trigonal In2AlAs3 (space group P-3m1, no. 164); PBEsol; formation energy: -0.11 eV per atom
La2AgSi3 (space group P-6m2), (11-20) surface, 6.3 Å film; r2SCAN; mean distance to the nearest neighbour: 2.648 Å; distance between the film's outermost nuclei: 4.588 Å; shortest distance between two atoms: 2.353 Å
double perovskite Ba2NiOsO6, N dopant on an O site (N_{O}), 1 of 24 replaced; HSE06 (remark: doubtful: it includes the strain energy of another functional's geometry); substitution energy: 2.02 eV
rhombohedral In3GaS3Se3 (space group R3, no. 146), neutral vacancy on the S sublattice (V_{S}), 40-atom supercell, elemental reference states; PET-OMat-S+D3(BJ) (machine-learned potential); formation energy: 1.95 eV
tetragonal Ti3CoPd2 (space group P4/mmm, no. 123); r2SCAN (remark: doubtful: it relaxed to a cell whose proportions differ from the given one's by over 8%); net magnetic moment: 0.31 μB per atom
hexagonal lanthanum(III) oxide (space group P-3m1, no. 164), Ge dopant on an O site (Ge_{O}) (6-fold site), 1 of 18 replaced; HSE06; substitution energy: 8.23 eV
cubic MgRhPdZn(110) slab (space group F-43m, no. 216), 6.4 Å slab; r2SCAN; mean distance to the nearest neighbour: 2.587 Å; distance between the film's outermost nuclei: 4.637 Å; shortest distance between two atoms: 2.534 Å
monoclinic VCo5 (space group C2/m, no. 12); PBEsol (remark: doubtful); formation energy: -0.07 eV per atom